Compound  Space group  Case  Theory  Result
Mg2ZnN2  I4/mmm  (110) surface, 6.6 Å film  HSE03  theoretical minimum direct band gap 1.813 eV
Pd₄Sc₂LaMg  R3̄m  Ta_{Sc}, 1 out of 8  HSE06  density of electronic states g(E) within roughly 0.4 eV on either side of the Fermi level 0.535 states/eV per atom
TiMo2TaSi4  Pmm2  V substituting for Mo (next to 2 Mo, 6 Si and 4 Ta), 1 in 8  PET-MAD-S 1.6 (machine-learned potential)  substitutional energy -0.2 eV
SrGe$_{2}$As$_{2}$  R$\bar{3}$m  freestanding sheet, 1 layer  HSEsol  theoretical minimum direct band gap 1.186 eV